Computed values

When CHC(O)O adsorbed on Pt(111) is calculated with RPBE//rev-vdW-DF2 (remark: the same calculation in rev-vdW-DF2 missed its lab check), the energy of formation from CH4(g), H2O(g) and H2(g) is 4.54 eV.

We ran LDA on wurtzite GaN doped with 33.3% Nd on the cation sites (0 GPa, Ga32Nd16N48 quasirandom supercell, single configuration) (remark: not checked against measurements) and found that its static relative permittivity ε_r normal to c at constant strain is 13.89 and its ε_zz (static, z ∥ c) at constant strain is 16.75.

We ran BEEF-vdW on rev-vdW-DF2 geometries on an ordered monolayer of the phosphonic acid C12H24F3O3P (R-PO(OH)2 → RPO3H* + ½ H2, R = 12,12,12-trifluorododecyl) on clean RuAl(110) surface (3.99 molecules/nm², 1 per cell) (remark: this kind of calculation missed its lab check; r2SCAN+rVV10's magnetism here may be an artefact; such changes were mostly too negative) and found that its ΔΦ is -0.07 eV.

We ran HISS on Al incorporated on the C sublattice in 4H-silicon carbide (k configuration on the C sublattice, M(q = +3) = 2 μ_B, M(q = +2) = 1 μ_B) (remark: the spin is unsure; the same atoms are lower as another defect; this method missed its lab check) and found that its ε(+3/+2) − E_v is 0.90 eV and its E_c − ε(+3/+2) is 2.78 eV.

We ran r2SCAN+rVV10 on a single Pt adatom on clean InAs(110) (remark: probably depends on the cell's size) and found that its nearest As neighbor distance in the transition-state geometry of the most favorable hop is 2.49 angstrom, its perpendicular height at the transition state for the most favourable hop, referenced to the clean surface's highest atom is -0.49 angstrom, its Bader charge at the transition state for the most favourable hop is -0.58 e and its unsigned Hirshfeld spin moment of the adatom in the transition state for the easiest hop is 0.00 μ_B.

We ran PBEsol on HSE06 geometries on Zr incorporated on the Y sublattice in C-type yttria (charge 0, spin 1/2, on the Y site with 6 O at a mean 2.28 Å, about C3 symmetry, nucleus: Zr with 6 O at 2.17 to 2.25 Å, part of the defect and with the most spin) and found that its Voronoi spin population of the atom is 0.387 electrons.

We ran r²SCAN on an O atom (bonded to 1 Ga and 3 Zn; 3.98 Å from the defect) at interstitial H (charge -1; as a hydroxyl; nearest metals Ga at 2.5 Å, Ga at 2.6 Å, Zn at 2.6 Å, Zn at 2.9 Å and Zn at 3.4 Å) in amorphous oxide of Ga and Zn in the atomic ratio 1:1 (remark: not checked against measurements; a learned potential made the glass; metals trap two of the electrons; includes a lasting rearrangement of the glass; without the cell's charged background, about 0.2 eV higher per unit of positive charge; with the core hole its sign may differ) and found that its O 1s binding energy shift in the initial-state approximation, relative to the O mean in the pristine film is 0.19 eV and its defect-induced initial-state shift in the O 1s binding energy of the same atom is 0.12 eV.

We ran r²SCAN on Rh incorporated on the Ru sublattice in RuTi [No. 221] and found that its net Bader charge of rhodium is -1.49 e, its μ(Rh) is 0 μ_B, its trace of the relaxation volume tensor is 0.1 Å³, its d_min(Rh-Ti) is 2.68 angstrom and its d_min(Rh-Ru) is 3.06 angstrom.

When a Ga atom (bonded to 4 O; 3.17 Å from the defect) at an O vacancy with one H 3.1 Å away (charge -1; as H on metal; the missing O was bonded to 2 Ga and 1 Zn; the metals nearest to the vacant site are In at 1.8 Å, Zn at 2.1 Å, Ga at 2.7 Å, In at 3.0 Å and Ga at 3.1 Å) in amorphous In-Ga-Zn oxide (In:Ga:Zn = 1:1:2) is calculated with LAK on r2SCAN geometries (remark: such values missed their lab check; a learned potential made the glass; it may ionize in a larger cell; metals trap two of the electrons, and in HSE06 such forms are almost never as stable as charge +1), the C_Q(⁷¹Ga) is -12.3 MHz.

When SiHMe3 adsorbed on bare wurtzite ZnO(10-10) (coverage 0.75 per nm², reacted: split into SiC3H9 (on O) and H (on Zn), 1 Si-H bond opened) is calculated with RPBE-D3//r2SCAN+rVV10 (remark: not checked against measurements; other products may be lower), the reactive adsorption energy E_ads vs. gas-phase adsorbate (more negative = stronger binding) is -1.72 eV.

We ran r²SCAN on an O atom (bonded to 3 Ga; 3.99 Å from the defect) at an O vacancy holding one H (charge +1; as H on metal; the missing O was bonded to 3 Ga; nearest metals Ga at 1.7 Å, Ga at 1.9 Å, Ga at 2.3 Å, Ga at 3.0 Å and Ga at 3.7 Å) in amorphous Ga2O3 (remark: not checked against measurements; a learned potential made the glass; without the cell's charged background, about 0.2 eV higher per unit of positive charge; with the core hole its sign may differ) and found that its O 1s binding energy shift in the initial-state approximation, relative to the O mean in the pristine film is -0.11 eV and its defect-induced initial-state shift in the O 1s binding energy of the same atom is 0.06 eV.

When Bi on Ge's site next to C on Ge's site in diamond-cubic Ge [Fd-3m] (at the measured lattice, charge +1, C3v symmetry) is calculated with RPBE, the mean C–Ge distance over 3 neighbors of the defect C atom in a 64-site cell with one k-point is 2.075 angstrom.